DFT results

| compound | space group | system | functional | remark | result |
|---|---|---|---|---|---|
| a-In–Ga–Zn–O with cation ratio In:Ga:Zn = 4:1:1 | - | O atom (bonded to 3 In at 2.03 to 2.11 Å), quenched, defect-free, sample ID 7 | DFT-r2SCAN | such values missed their lab check; a learned potential made the glass | ¹⁷O NMR quadrupolar coupling parameter C_Q 4.69 MHz; quadrupole asymmetry parameter η 0.31 |
| interstitial F in the Nb(110) subsurface | - | energetically most favourable site 2.15–4.3 Å into the slab, at 1.6 F atoms per square nanometre | RPBE on rescaled rev-vdW-DF2 geometries | the same calculation in rev-vdW-DF2 missed its lab check on pure metals | ΔE_abs(F) vs. HF(g) − ½ H2(g) (< 0 exothermic) 1.29 eV; E_rel with respect to F_ads 3.00 eV |
| isolated Pd adatom on a 1T-HfS2 monolayer | - | - | r²SCAN+rVV10 | this method missed its lab check on barriers | hopping diffusion barrier E_hop along the lowest-barrier direction 0.660 eV |
| α-cristobalite SiO2(101) with 4.9 single silanols per nm² | - | gain peak (mostly the bend of OH bonded to Si and Zr) in the infrared difference spectrum (after less before, reacting groups only, field normal to the surface, 20 cm-1 line width) of the step O-SiMe3* + ZrCl4 → O-ZrCl3* + SiMe3Cl (earlier: SiMe3(NMe2) binds at O-H and loses NMe2 as HNMe2), 1.6 nm² cell | r²SCAN+rVV10 | not checked against measurements; the product may have lower forms | IR intensity increase ΔI per cell, as one line of the same peak height 140 km/mol |
| bixbyite yttrium oxide | - | vanadium hopping between interstitial positions, path: the lowest for long-range travel, charge +2 | DFT-PBEsol | the supercell may bias an open shell's anisotropy; not checked against measurements | dE_m/dε for in-plane biaxial strain, (001) plane (ε > 0 in tension, min. over orientations) -86 meV/%; rate of change of the diffusion barrier with equibiaxial tensile strain in the (001) plane, highest value over orientations 14 meV/%; minimum strain derivative of the migration barrier over orientations, uniaxial stress along [110] (tensile strain positive) -87 meV/%; (∂Em/∂ε)_max over orientations, uniaxial stress along [110], tension positive 66 meV/% |
| the reaction Co(CH2CHCH2)(CO)3* → Co(CH2CHCH)(CO)3* + H* on Si-terminated CoSi2(111) precovered with 2.7 N(CH3)2 per nm² | - | 1.49 nm² cell | harmonic transition-state theory on rev-vdW-DF2 | this method missed its lab check on clean surfaces' barriers; any barrier to entering the layer is left out; may be too fast, as any rise to the separated fragments isn't counted | log₁₀ of the reaction probability per gas-surface collision at 300 °C, without blocking by the layer -1.3 |
| 4H-silicon carbide | - | Si-site Al paired with C-site Cl, 4H polytype, charge +2, on the Si site with 4 C at 1.88 to 1.89 Å and the C site with 4 Si at 1.89 Å, atom: C with 3 Si at 1.85 to 1.88 Å and 1 Al at 1.91 Å, 1.9 Å from the defect | PBEsol ΔSCF on r²SCAN geometries | such values missed their lab check | ΔEB(C 1s) relative to the same site in the perfect lattice 0.18 eV; C 1s core-level shift with respect to the site-averaged pristine bulk value 0.15 eV |
| SiGe (F-43m) at 6.25% Be occupancy of the Ge site (1.5×10²¹ Be atoms per cm³) | - | ordered alloy, periodic dopants in charge state q = 0, undoped lattice parameters from r2SCAN, w/o SOC | LAK on r²SCAN geometries | not checked against measurements | number of free holes contributed by each dopant atom 2 |
| Pca2₁ ZrO2 with Ba on 3.12% and Mo on 3.12% of the cation sites | - | σ = 0, Zr30BaMoO64 SQS (one configuration), homogeneous P reversal through P4_2/nmc | DFT (LDA) | not checked against measurements | polarisation switching barrier 28.9 meV per formula unit; energy difference between the reversed and initial states at fixed dopant positions -12.5 meV per formula unit; half the switched polarization along c 55.6 μC/cm² |
| θ-alumina | C2/m | O-site N paired with the H interstitial, charge -1, spin 1/2, on the O site with 3 Al at a mean 1.83 Å, about Cs symmetry, nucleus: N with 1 H at 1.09 Å and 3 Al at 1.80 to 1.91 Å, part of the defect, 1.09 Å from the atom with the most spin | DFT-HSE06 | this charge is never the stable one | ¹⁴N principal hyperfine coupling constant (smallest in magnitude) 44.6 MHz; ¹⁴N A-tensor eigenvalue of intermediate magnitude 44.6 MHz; principal ¹⁴N hyperfine coupling constant of largest magnitude 64.0 MHz; core spin-polarisation contribution to the ¹⁴N Fermi contact term -5.67 MHz |
| gaseous Nb(SiH2Cl)CpCl(CO)3 | - | - | ωB97X-D3(BJ) | - | dipole moment 7.00 D |
| V_OH defect (one H inside an O vacancy) in a-In-Hf-Zn-O with In:Hf:Zn = 3:1:2 | - | - | DD-PBE0 | a learned potential made the glass; not checked against measurements; leaves out levels buried in the valence band; some of its traps are shallow in r2SCAN, and may ionise in a larger cell | site-to-site standard deviation of the filled Kohn-Sham defect level, q = -1 0.43 eV |
| clean IrO2(110) | - | etch step *OH + *OH → *O + H2O(g) (H2O forming from OH and a neighbouring OH; once the site has reacted with 2 HCl), periodic surface cell, 1.20 nm² in area | r²SCAN+rVV10 | not checked against measurements; its electronic state is in doubt; the initial surface may have a lower form | ΔE_rxn (to adsorbed products) 1.47 eV |
| the reaction SiH3Cl* → SiH3* + Cl* on Ru/Si-terminated CsCl-type RuSi(110) precovered with 12.3 F per nm² | - | 0.97 nm² cell | rev-vdW-DF2 | this method missed its lab check on clean surfaces' barriers; the layer has a lower arrangement that the search missed; the barrier may be far too high, as the path may not begin at the reactant's lowest pose; the surface itself rearranges; counts from the reactant's rearranged layer; the top may be too high, as its layer is in a higher form than the reactant's; may include a further rebuilding of the surface; only an estimate, as no saddle converged | ETS relative to the gas-phase reactant 0.87 eV |
| one Re atom on free-standing monolayer 1H-MoSe2 with one Se vacancy in the upper face | - | - | r²SCAN+rVV10 | this method missed its lab check; the top is a crossing of two electronic states | energy at the top of the pass-through barrier, relative to the atom far from the sheet -1.21 eV; E_f of the penetration transition state (μ_Re = bulk Re) 6.75 eV; energy relative to an adatom on the pristine sheet at the transition state for passing through 0.10 eV |
| polar orthorhombic Hf0.5Zr0.5O2(111) thin film (space group Pca2_1) with rhodium (111) top and bottom electrodes shorted together | - | 6 cation planes thick, ordered alloy, fcc Rh strained to fit the film, abrupt single-domain model, polarization counted from cubic fluorite, with 1/2 N added for each outermost cation at its top interface, polarized toward the top interface | TASK on r²SCAN+rVV10 geometries | not checked against measurements | n-type Schottky barrier shift at the top interface with respect to the stoichiometric case 0.22 eV |